Computed values

When Pd2In3 (P-3m1) (r2SCAN structure) is calculated with HSE06 hybrid DFT, the product ρλ of resistivity and mean free path (constant mean free path, along a) is 13.0 ×10⁻¹⁶ Ω m², the product ρλ of resistivity and mean free path (constant mean free path, along c) is 19.0 ×10⁻¹⁶ Ω m² and the product ρλ of resistivity and mean free path (constant mean free path, from the conductivity's mean over directions) is 14.5 ×10⁻¹⁶ Ω m².
When the reaction RuCp2(g) + 9 O2(g) → Ru(s) + 8 CO2(g) + 2 CO(g) + 5 H2(g) is calculated with CCSD(T) with measured sublimation enthalpies, the reaction enthalpy at 298 K is -37.46 eV.
We ran r2SCAN with HSE06 band edges on nickel in an interstitial position (Ni_i) in rutile SnO2 (remark: a lower state may be missing; an unsure finite-size correction) and found that its zero phonon line (electron capture at charge +3) is 2.03 eV, its relaxation energy (electron capture at charge +3) is 0.92 eV, its mean phonon energy (electron capture at charge +3) is 69 meV, its lower bound on the Huang Rhys factor (electron capture at charge +3) is 13.4, its classical barrier to nonradiative capture (electron capture at charge +3) is 0.33 eV and its emission width at 300 K (electron capture at charge +3) is 0.64 eV.
We ran r2SCAN meta-GGA on an O atom (bonded to 4 Zn; 2.94 Å from the defect) at an O vacancy holding one H (charge +1; as H on metal; the missing O was bonded to 4 Zn; nearest metals Zn at 1.7 Å, Zn at 2.1 Å, Zn at 2.7 Å, Zn at 2.7 Å and Ga at 3.2 Å) in amorphous Ga-Zn oxide (Ga:Zn = 1:5) (remark: not checked against measurements; a learned potential made the glass; without the cell's charged background, about 0.2 eV higher per unit of positive charge; with the core hole its sign may differ) and found that its initial-state O 1s binding-energy shift (relative to its element's mean in the defect-free film) is 0.08 eV and its initial-state O 1s binding-energy shift (relative to the same atom without the defect) is 0.01 eV.
When the gas-phase DEA channel (LiBr)2 + e⁻ → LiBr⁻ + LiBr is calculated with r2SCAN-D4//ωB97X-D3(BJ) (remark: not checked against measurements), the thermochemical threshold energy at 0 K is 1.33 eV.
We ran RPBE//rev-vdW-DF2 on the splitting of surface-bound WH into adsorbed tungsten and hydrogen atoms on W(110) and found that its activation barrier from the adsorbed reactant is 0.15 eV.
We ran ωB97M-V//ωB97X-D3(BJ) on the CHF2CH2⁺ (rearranged) + H + 2e⁻ channel in the electron ionization of gas-phase CH3CHF2 (parent molecule: 1,1-difluoroethane) and found that its thermochemical threshold energy at 0 K is 11.89 eV.
When gaseous Mg(iPr-amd)2 (name: bis(N,N'-diisopropylacetamidinato)magnesium) is calculated with PBE0-D3(BJ)//ωB97X-D3(BJ) (remark: not checked against measurements), the vertical ionization energy is 6.63 eV and the adiabatic ionization energy is 6.62 eV.
When the reaction Si-C + HBr → Si-Br + H-C of one molecule with one Si-C bond in amorphous SiBCN with 8% H (modelled as Si28B24N54C8H10) (at one 1.89 Å bond picked for a low transition state and as typical, with the attacked Si bonded to 2 N and 2 C, and the leaving C to 1 B and 3 Si at angles of 81°, 103° and 115° to the bond) is calculated with rev-vdW-DF2 on r2SCAN+rVV10 geometries (remark: the same calculation in r2SCAN+rVV10 missed its lab check on reaction energies; the glass is a bond-switching model; other bonds change too; this glass's gap and easiest reactions may be those of defects; the molecule splits at another bond first), the reaction energy (from the free gas and the empty glass, negative if favourable) is -0.09 eV.
We ran r2SCAN+rVV10//rev-vdW-DF2 on the reaction tmeda* + O* → CH3N(CH3)CH2CHN(CH3)CH3* + OH* on Co(0001) (tmeda: tetramethylethylenediamine) (remark: the same calculation in rev-vdW-DF2 missed its lab check; a lower path, on which other bonds change too, may exist) and found that its activation barrier from the separately adsorbed reactants is 1.32 eV.
When polar orthorhombic (Pca21) Hf0.5Zr0.5O2 with Mg on 6.25% of the cation sites and compensating vacancies on 3.12% of the O sites (film orientation (111), 0% biaxial strain, Hf15Zr15Mg2O62 simulation cell, one quasi-random structure) is calculated with r2SCAN+rVV10 (remark: not checked against measurements), the lattice constant a is 5.229 Å, the lattice constant b is 5.051 Å and the lattice constant c is 5.064 Å.
We ran transition-state theory on HSE06-D3(BJ)//r2SCAN+rVV10 on Mo(C6H6)2 adsorbed on amorphous Si3N4 with surface densities of 4.3 NH2 and 4.3 NH per nm² (supercell area 1.16 nm², p_gas = 10 Pa) (remark: not checked against measurements; a structure isn't fully relaxed; one patch of a glass that a learned potential made; the slab has a lower form) and found that its log10 of the equilibrium fractional coverage by the intact molecule, ignoring reactions (250 °C) is -4.7.
We ran optB88-vdW//rev-vdW-DF2 on CHC* → C2* + H* on Ni(111) (remark: the same calculation in rev-vdW-DF2 missed its lab check) and found that its activation barrier from the adsorbed reactant is 1.35 eV.
When Ga1 Hf1 (Pbcm) (r²SCAN geometry, cell setting with c < b < a) is calculated with r2SCAN meta-GGA, the ballistic conductance per area (across the (111) plane) is 0.294 ×10¹⁵ S/m².
When an O atom (bonded to 2 In and 2 Ga; 3.59 Å from the defect) at an O vacancy holding one H (charge +1; as H on metal; the missing O was bonded to 3 In and 1 Ga; nearest metals Ga at 1.8 Å, In at 2.3 Å, In at 2.4 Å, In at 2.8 Å and In at 3.7 Å) in amorphous In-Ga-O with In:Ga = 3:1 is calculated with r2SCAN meta-GGA (remark: such values missed their lab check; a learned potential made the glass), the quadrupole coupling C_Q of ¹⁷O is 2.10 MHz and the field-gradient asymmetry η is 0.60.
We ran rev-vdW-DF2//r2SCAN+rVV10 on the reaction Zn* + 2 F* + 2 Al(CH3)3(g) → Zn vacancy + Zn(CH3)2(g) + 2 AlF(CH3)2(g) at a top Zn atom (originally bonded to 5 F) on ZnF2(110) (1.65 nm² cell) (remark: r2SCAN+rVV10 missed its lab check on which materials etch) and found that its overall reaction energy per atom removed is 0.57 eV.
We ran DFT-LDA on polar orthorhombic (Pca21) HfO2 with Mg on 6.25% of the cation sites and compensating vacancies on 3.12% of the O sites (film orientation (111), 0% biaxial strain, Hf30Mg2O62 simulation cell, one quasi-random structure) (remark: not checked against measurements) and found that its calculated band gap (counting any defect levels) is 3.83 eV.
When CaNi2P2 (I4/mmm) ((110) top surface, current along [1-11], single crystal with fully diffuse surfaces) is calculated with r2SCAN + a Boltzmann size-effect model (remark: not checked against measurements; its bulk resistivity comes from a calculation that missed its lab check), the thin-film resistivity at 295 K (5 nm thick) is 21.9 μΩ cm, the thin-film resistivity at 295 K (10 nm thick) is 16.7 μΩ cm and the thin-film resistivity at 295 K (20 nm thick) is 14.0 μΩ cm.
We ran r2SCAN meta-GGA on Au5 K3 Pb1 (Imma) (at the r2SCAN equilibrium geometry, lattice constants ordered a < c < b) and found that its ballistic conductance per area (across the (001) plane) is 0.132 ×10¹⁵ S/m², its ballistic conductance per area (across the (100) plane) is 0.234 ×10¹⁵ S/m², its ballistic conductance per area (across the (010) plane) is 0.104 ×10¹⁵ S/m², its ballistic conductance per area (across the (110) plane) is 0.230 ×10¹⁵ S/m², its ballistic conductance per area (across the (101) plane) is 0.212 ×10¹⁵ S/m² and its ballistic conductance per area (across the (011) plane) is 0.129 ×10¹⁵ S/m².
We ran RPBE on HBr on an initially clean (110) surface of RuAl (coverage 1.00 per nm², reacted: split into Br (on Al and Ru) and H (on Ru), 1 Br-H bond opened) (remark: the same calculation in r2SCAN+rVV10 missed its lab check; other products may be lower) and found that its reactive adsorption energy from the gas (negative if exothermic) is -1.86 eV.
We ran r2SCAN-D4//ωB97X-D3(BJ) on the gas-phase dissociative electron attachment e⁻ + MgCpH → MgH + Cp⁻ (remark: not checked against measurements) and found that its thermochemical threshold energy at 0 K is 1.82 eV.
We ran r2SCAN meta-GGA on a Zn atom (bonded to 4 O; 3.48 Å from the defect) at an O vacancy (charge +2; the missing O was bonded to 1 In, 2 Ga and 1 Zn; nearest metals Zn at 2.3 Å, In at 2.6 Å, Ga at 2.8 Å, Ga at 2.9 Å and Ga at 3.1 Å) in amorphous In-Ga-Zn-O (In:Ga:Zn = 1:3:6) (remark: such values missed their lab check; a learned potential made the glass) and found that its quadrupole coupling C_Q of ⁶⁷Zn is 40.2 MHz and its field-gradient asymmetry η is 0.45.
We ran HSE06-D3//r2SCAN+rVV10 on TiCl4 on the bare, symmetric-dimer (2×1)-reconstructed diamond(100) surface (non-dissociative adsorption, θ = 0.99 nm⁻²) (remark: the same calculation in r2SCAN+rVV10 missed its lab check; partly dissociated, with a bond stretched by over 18%) and found that its adsorption energy (negative if bound) is -2.19 eV.
We ran HSE06-D3(BJ)//r2SCAN+rVV10 on the reaction Hf(NMe2)4 → HfC8H24N4(H)* (in which the surface's O-H bond parts, with what it took from the surface in brackets; Hf(NMe2)4 = tetrakis(dimethylamido)hafnium) at a full inhibitor layer of 3-hexyne (bound by hexyne + H* → C6H11*; 2.5 per nm²), less one molecule per cell, on amorphous HfO2 surface with an OH density of 6.7 nm⁻² (1.19 nm² periodic slab model) (remark: not checked against measurements; an unconfirmed saddle; one patch of a glass that a learned potential made) and found that its transition-state energy (relative to the separated reactants) is -1.08 eV, its activation barrier (from the adsorbed state) is 0.09 eV and its shift of the transition-state energy by the inhibitor (inhibited less uninhibited surface, each at its best site) is 1.40 eV.